Computed values

- clean (110) surface of molybdenum, MoO2Cl2 adsorbed on a full inhibitor layer of aniline (bound by aniline → C6H6N* + ½ H2; 2.6 per nm²), less one molecule per cell,, 1.54 nm² supercell: transition-state theory on optB88-vdW//r2SCAN+rVV10 (remark: not checked against measurements; with estimated vibrations) molecular desorption activation energy from the local Arrhenius slope at 400 °C 5.05 eV, decadic logarithm of the molecular desorption rate constant in s⁻¹ at 250 °C -30.5, decadic logarithm of the molecular desorption rate constant in s⁻¹ at 400 °C -19.6, decadic logarithm of the molecular desorption rate constant in s⁻¹ at 550 °C -12.8
- clean (0001) surface of ruthenium, MoCl5 adsorbed on a full inhibitor layer of (dimethylamino)trimethylsilane (bound by SiMe3(NMe2) → SiC5H14N* + ½ H2; 1.9 per nm²), less one molecule per cell,, 1.57 nm² supercell: transition-state theory on optB88-vdW//r2SCAN+rVV10 (remark: not checked against measurements; with estimated vibrations) molecular desorption activation energy from the local Arrhenius slope at 400 °C 5.28 eV, decadic logarithm of the molecular desorption rate constant in s⁻¹ at 250 °C -32.3, decadic logarithm of the molecular desorption rate constant in s⁻¹ at 400 °C -21.0, decadic logarithm of the molecular desorption rate constant in s⁻¹ at 550 °C -13.8
- clean (110) surface of tungsten, MoOF4 adsorbed on a full inhibitor layer of aniline (bound by aniline → C6H6N* + ½ H2; 2.0 per nm²), 1.48 nm² supercell: transition-state theory on optB88-vdW//r2SCAN+rVV10 (remark: not checked against measurements; with estimated vibrations) molecular desorption activation energy from the local Arrhenius slope at 400 °C 3.93 eV, decadic logarithm of the molecular desorption rate constant in s⁻¹ at 250 °C -19.3, decadic logarithm of the molecular desorption rate constant in s⁻¹ at 400 °C -10.9, decadic logarithm of the molecular desorption rate constant in s⁻¹ at 550 °C -5.5
- amorphous SiO2 with a methylated surface, used as a model of SiOCH, having 2.8 Si-CH3 and 1.4 OH per square nanometer, (1-ethyl-1,4-cyclohexadiene)(ethylbenzene)ruthenium adsorbed on a full inhibitor layer of butylphosphonic acid (bound by BuPO3H2 + OH* → PC4H10O3* + H2O; 0.7 per nm²), 1.45 nm² supercell: transition-state theory on optB88-vdW//r2SCAN+rVV10 (remark: not checked against measurements; one patch of a glass that a learned potential made; the slab may have a lower form; with estimated vibrations) molecular desorption activation energy from the local Arrhenius slope at 250 °C 1.10 eV, decadic logarithm of the molecular desorption rate constant in s⁻¹ at 150 °C 6.0, decadic logarithm of the molecular desorption rate constant in s⁻¹ at 250 °C 8.5, decadic logarithm of the molecular desorption rate constant in s⁻¹ at 350 °C 10.2
- NH2/NH-terminated amorphous Si3N4 (4.3 NH2/nm², 4.3 NH/nm²), hydridodimethylaluminium adsorbed, 1.16 nm² supercell: transition-state theory on rev-vdW-DF2//r2SCAN+rVV10 (remark: not checked against measurements; one patch of a glass that a learned potential made; the slab has a lower form) molecular desorption activation energy from the local Arrhenius slope at 250 °C 1.58 eV, decadic logarithm of the molecular desorption rate constant in s⁻¹ at 150 °C 0.0, decadic logarithm of the molecular desorption rate constant in s⁻¹ at 250 °C 3.6, decadic logarithm of the molecular desorption rate constant in s⁻¹ at 350 °C 6.0, decadic logarithm of the molecular desorption rate constant in s⁻¹ at 450 °C 7.8
- amorphous HfO2 with 6.7 OH per nm², MoCl5 adsorbed on a full inhibitor layer of butanethiol (bound by BuSH + OH* → C4H9S* + H2O; 3.3 per nm²), 1.19 nm² cell: transition-state theory on HSE06-D3(BJ)//r2SCAN+rVV10 (remark: not checked against measurements; one patch of a glass that a learned potential made; with estimated vibrations) molecular desorption activation energy from the local Arrhenius slope at 400 °C 1.67 eV, decadic logarithm of the molecular desorption rate constant in s⁻¹ at 250 °C 3.0, decadic logarithm of the molecular desorption rate constant in s⁻¹ at 400 °C 6.5, decadic logarithm of the molecular desorption rate constant in s⁻¹ at 550 °C 8.8
- amorphous Al2O3 with 7.2 OH/nm², RuO4 adsorbed, 1.11 nm² supercell: transition-state theory on ωB97M-V//r2SCAN+rVV10 (remark: not checked against measurements; includes a surface proton's move; one patch of a glass that a learned potential made; the slab has a lower form) molecular desorption activation energy from the local Arrhenius slope at 250 °C 0.71 eV, decadic logarithm of the molecular desorption rate constant in s⁻¹ at 150 °C 7.4, decadic logarithm of the molecular desorption rate constant in s⁻¹ at 250 °C 9.1, decadic logarithm of the molecular desorption rate constant in s⁻¹ at 350 °C 10.2, decadic logarithm of the molecular desorption rate constant in s⁻¹ at 450 °C 10.9
- clean (100) surface of TiN, bis(cyclopentadienyl)dihydridomolybdenum adsorbed on a full inhibitor layer of bis(dimethylamino)dimethylsilane (bound by SiMe2(NMe2)2 → SiC4H12N* + C2H6N*; 1.1 per nm²), less one molecule per cell,, 1.78 nm² supercell: transition-state theory on r2SCAN+rVV10 (remark: not checked against measurements; with estimated vibrations) molecular desorption activation energy from the local Arrhenius slope at 250 °C 2.10 eV, log10 of the desorption prefactor of the molecularly adsorbed species in s⁻¹ at 250 °C 17.8, decadic logarithm of the molecular desorption rate constant in s⁻¹ at 150 °C -7.1, decadic logarithm of the molecular desorption rate constant in s⁻¹ at 250 °C -2.3, decadic logarithm of the molecular desorption rate constant in s⁻¹ at 350 °C 0.9
- clean (111) surface of copper, H2O adsorbed on a full inhibitor layer of pyridine (bound by pyridine → C5H4N* + ½ H2; 4.7 per nm²), 1.48 nm² supercell: transition-state theory on r2SCAN+rVV10 (remark: this method missed its lab check on layers' densities and losses) molecular desorption activation energy from the local Arrhenius slope at 250 °C 0.25 eV, log10 of the desorption prefactor of the molecularly adsorbed species in s⁻¹ at 250 °C 14.8, decadic logarithm of the molecular desorption rate constant in s⁻¹ at 150 °C 11.8, decadic logarithm of the molecular desorption rate constant in s⁻¹ at 250 °C 12.4, decadic logarithm of the molecular desorption rate constant in s⁻¹ at 350 °C 12.8, decadic logarithm of the molecular desorption rate constant in s⁻¹ at 450 °C 13.0
- amorphous Ta2O5 with 4.7 OH/nm², HfCl4 adsorbed on a full inhibitor layer of acetylacetone (enol) (bound by Hacac + OH* → C5H7O2* + H2O; 3.1 per nm²), less one molecule per cell,, 1.27 nm² supercell: transition-state theory on HSE06-D3(BJ)//r2SCAN+rVV10 (remark: not checked against measurements; one patch of a glass that a learned potential made; the slab has a lower form; with estimated vibrations) molecular desorption activation energy from the local Arrhenius slope at 250 °C 2.73 eV, decadic logarithm of the molecular desorption rate constant in s⁻¹ at 150 °C -15.0, decadic logarithm of the molecular desorption rate constant in s⁻¹ at 250 °C -8.8, decadic logarithm of the molecular desorption rate constant in s⁻¹ at 350 °C -4.6
- hydroxylated monoclinic ZrO2(-111) facet bearing 4.5 bridging OH groups per square nanometer, MoO2Cl2 adsorbed on a full inhibitor layer of butylphosphonic acid (bound by BuPO3H2 + OH* → PC4H10O3* + H2O; 4.5 per nm²), less one molecule per cell,, 1.33 nm² supercell: transition-state theory on HSE06-D3(BJ)//r2SCAN+rVV10 (remark: not checked against measurements; the reference layer relaxed to a lower form; with estimated vibrations) molecular desorption activation energy from the local Arrhenius slope at 400 °C 0.95 eV, decadic logarithm of the molecular desorption rate constant in s⁻¹ at 250 °C 9.5, decadic logarithm of the molecular desorption rate constant in s⁻¹ at 400 °C 11.5, decadic logarithm of the molecular desorption rate constant in s⁻¹ at 550 °C 12.8
- amorphous TiO2 with 4.1 OH/nm², HfCl4 adsorbed on a full inhibitor layer of pyridine (bound by pyridine + H* → C5H6N*; 1.4 per nm²), less one molecule per cell,, 1.46 nm² supercell: transition-state theory on HSE06-D3(BJ)//r2SCAN+rVV10 (remark: not checked against measurements; one patch of a glass that a learned potential made; with estimated vibrations) molecular desorption activation energy from the local Arrhenius slope at 250 °C 2.66 eV, decadic logarithm of the molecular desorption rate constant in s⁻¹ at 150 °C -13.6, decadic logarithm of the molecular desorption rate constant in s⁻¹ at 250 °C -7.5, decadic logarithm of the molecular desorption rate constant in s⁻¹ at 350 °C -3.4
- clean silicon (100) surface with p(2×2) ordering of buckled dimers, GeCl4 adsorbed, 1.18 nm² supercell: transition-state theory on HSE06-D3(BJ)//r2SCAN+rVV10 (remark: not checked against measurements; a lower, reacted state exists) molecular desorption activation energy from the local Arrhenius slope at 250 °C 0.54 eV, decadic logarithm of the molecular desorption rate constant in s⁻¹ at 150 °C 9.3, decadic logarithm of the molecular desorption rate constant in s⁻¹ at 250 °C 10.5, decadic logarithm of the molecular desorption rate constant in s⁻¹ at 350 °C 11.3, decadic logarithm of the molecular desorption rate constant in s⁻¹ at 450 °C 11.9